Computed values

r²SCAN run on La2PdSi2 [C2/m, No. 12] finished: elastic constant (C11) = 122 GPa, elastic constant (C12) = 53.1 GPa, elastic constant (C13) = 49.9 GPa, elastic constant (C22) = 129 GPa, elastic constant (C23) = 52.3 GPa, elastic constant (C33) = 117 GPa
r2SCAN+rVV10 run on Sb3Se4 [C2/m, No. 12] finished: elastic constant (C44) = 24.3 GPa, elastic constant (C55) = 14.3 GPa, elastic constant (C66) = 14.3 GPa, elastic constant (C15) = -2.2 GPa, elastic constant (C25) = 9.2 GPa, elastic constant (C35) = 4.5 GPa
r2SCAN+rVV10 run on C14H11N5 [P-1, No. 2] finished: elastic constant (C45) = -2.1 GPa, elastic constant (C46) = -3.4 GPa, elastic constant (C56) = 3.2 GPa
r²SCAN run on Nd3NiGaS7 [P6_3, No. 173] finished: elastic constant (C11) = 106 GPa, elastic constant (C12) = 32.8 GPa, elastic constant (C13) = 49.9 GPa, elastic constant (C33) = 88.3 GPa, elastic constant (C44) = 37.0 GPa
r²SCAN run on Sr4Zr3O10 [Pbca] finished: elastic constant (C11) = 229 GPa, elastic constant (C12) = 100 GPa, elastic constant (C13) = 108 GPa, elastic constant (C22) = 229 GPa, elastic constant (C23) = 93.5 GPa, elastic constant (C33) = 233 GPa
r²SCAN run on Zr3MnPd12 [P4/mmm] finished: elastic constant (C11) = 259 GPa, elastic constant (C12) = 138 GPa, elastic constant (C13) = 136 GPa, elastic constant (C33) = 253 GPa, elastic constant (C44) = 101 GPa, elastic constant (C66) = 100 GPa
r2SCAN+rVV10 run on C14H13N5OZn [P-1] finished: elastic constant (C11) = 29.2 GPa, elastic constant (C12) = 10.3 GPa, elastic constant (C13) = 10.1 GPa, elastic constant (C22) = 23.7 GPa, elastic constant (C23) = 10.6 GPa, elastic constant (C33) = 21.1 GPa
r²SCAN run on La3FeC4 [C2/m, No. 12] finished: elastic constant (C46) = 14.6 GPa
r2SCAN+U run on MgCoO3 [P-1, No. 2] finished: elastic constant (C44) = 99.7 GPa, elastic constant (C55) = 94.4 GPa, elastic constant (C66) = 105 GPa, elastic constant (C14) = 9.2 GPa, elastic constant (C15) = 3.1 GPa, elastic constant (C16) = -3.3 GPa
r²SCAN run on YMg5Ag [Cmcm, No. 63] finished: elastic constant (C11) = 87.1 GPa, elastic constant (C12) = 30.3 GPa, elastic constant (C13) = 38.9 GPa, elastic constant (C22) = 76.8 GPa, elastic constant (C23) = 40.3 GPa, elastic constant (C33) = 54.3 GPa
r2SCAN+rVV10 run on Ga2AlAsSe3 [Cm, No. 8] finished: elastic constant (C46) = 5.4 GPa
r²SCAN run on Ba2BiV3O11 [P2_1/c, No. 14] finished: elastic constant (C11) = 86.7 GPa, elastic constant (C12) = 41.4 GPa, elastic constant (C13) = 22.8 GPa, elastic constant (C22) = 138 GPa, elastic constant (C23) = 33.2 GPa, elastic constant (C33) = 110 GPa
r²SCAN run on ZrTi2Al3 [Cmmm] finished: elastic constant (C11) = 177 GPa, elastic constant (C12) = 85.0 GPa, elastic constant (C13) = 74.3 GPa, elastic constant (C22) = 181 GPa, elastic constant (C23) = 75.1 GPa, elastic constant (C33) = 182 GPa
r²SCAN run on Ta4W3 [Cm, No. 8] finished: elastic constant (C11) = 374 GPa, elastic constant (C12) = 179 GPa, elastic constant (C13) = 184 GPa, elastic constant (C22) = 378 GPa, elastic constant (C23) = 187 GPa, elastic constant (C33) = 360 GPa
r²SCAN run on Hf4Fe4Si7 [I4/mmm, No. 139] finished: elastic constant (C11) = 348 GPa, elastic constant (C12) = 96.6 GPa, elastic constant (C13) = 68.9 GPa, elastic constant (C33) = 364 GPa, elastic constant (C44) = 106 GPa, elastic constant (C66) = 136 GPa
r²SCAN run on SrRhSn2 [Cmcm, No. 63] finished: elastic constant (C11) = 131 GPa, elastic constant (C12) = 37.4 GPa, elastic constant (C13) = 70.5 GPa, elastic constant (C22) = 73.4 GPa, elastic constant (C23) = 33.1 GPa, elastic constant (C33) = 104 GPa
r²SCAN run on CaMg4Ag [Pmma, No. 51] finished: elastic constant (C44) = 30.1 GPa, elastic constant (C55) = 21.3 GPa, elastic constant (C66) = 39.5 GPa
r²SCAN run on Na4NpO4(OH)3·2H2O [P-1, No. 2] finished: elastic constant (C11) = 63.5 GPa, elastic constant (C12) = 19.8 GPa, elastic constant (C13) = 27.3 GPa, elastic constant (C22) = 57.0 GPa, elastic constant (C23) = 22.3 GPa, elastic constant (C33) = 71.7 GPa
r²SCAN run on MnPd6Au [P4/mmm, No. 123] finished: elastic constant (C11) = 208 GPa, elastic constant (C12) = 153 GPa, elastic constant (C13) = 147 GPa, elastic constant (C33) = 210 GPa, elastic constant (C44) = 70.1 GPa, elastic constant (C66) = 81.6 GPa
r²SCAN run on YBiO4 [P21/c] finished: elastic constant (C44) = 72.2 GPa, elastic constant (C55) = 61.8 GPa, elastic constant (C66) = 25.0 GPa, elastic constant (C15) = 29.5 GPa, elastic constant (C25) = 23.5 GPa, elastic constant (C35) = 10.4 GPa
r²SCAN run on argyrodite-type Ag7AsS6 finished: elastic constant (C11) = 64.4 GPa, elastic constant (C12) = 40.7 GPa, elastic constant (C44) = 15.9 GPa
r²SCAN run on Fr2KBiF6 [Fm-3m, No. 225] finished: elastic constant (C11) = 67.2 GPa, elastic constant (C12) = 14.9 GPa, elastic constant (C44) = 10.8 GPa
r²SCAN run on Ag2O(SO4) [C2/m, No. 12] finished: elastic constant (C44) = 7.2 GPa, elastic constant (C55) = 44.3 GPa, elastic constant (C66) = 10.4 GPa, elastic constant (C15) = 37.4 GPa, elastic constant (C25) = 25.4 GPa, elastic constant (C35) = 44.1 GPa
r²SCAN run on Ti5CuSb2 [I4/mcm, No. 140] finished: elastic constant (C11) = 236 GPa, elastic constant (C12) = 81.6 GPa, elastic constant (C13) = 66.9 GPa, elastic constant (C33) = 204 GPa, elastic constant (C44) = 41.4 GPa, elastic constant (C66) = 85.1 GPa